Zn₂Cd₂S₃Se (space group R3m), substitutional antimony impurity at the cadmium site (Sb_Cd) (site 1 of 2), 1 of 8 replaced | AM05 (remark: doubtful: it includes the strain energy of another functional's geometry) | substitutional energy 2.87 eV
Cu₂LuLaO₂Se₂ (space group P4mm), substitutional phosphorus impurity at the selenium site (P_Se) (site 2 of 2), 1 of 8 replaced | PBEsol | substitutional energy 0.78 eV
rock-salt scandium monoselenide (space group Fm3̄m), substitutional cobalt impurity at the scandium site (Co_Sc), 1 of 16 replaced | PBEsol (remark: doubtful) | substitutional energy 1.64 eV
HgCd₅Se₆ (space group R3), substitutional antimony impurity at the selenium site (Sb_Se) (site 3 of 4), 1 of 12 replaced | r2SCAN+D3(BJ) | substitutional energy 2.49 eV
Nb₈Ti (space group I4/mmm), substitutional tantalum impurity at the niobium site (Ta_Nb) (next to 6 Nb and 2 Ti), 1 of 24 replaced | SevenNet-0 (machine-learned potential) | substitutional energy -0.04 eV
MoNbGe₄ (space group C2/m), substitutional vanadium impurity at the molybdenum site, 1 of 6 replaced | r2SCAN | substitutional energy 0.06 eV
In₂ZnLaMg (space group I4̄m2), substitutional silver impurity at the indium site (Ag_In), 1 of 10 replaced | r2SCAN | substitutional energy 0.50 eV
Cr₄ZrHf (space group F4̄3m), substitutional vanadium impurity at the chromium site, 1 of 16 replaced | vdW-DF (remark: doubtful: it includes the strain energy of another functional's geometry) | substitutional energy 0.00 eV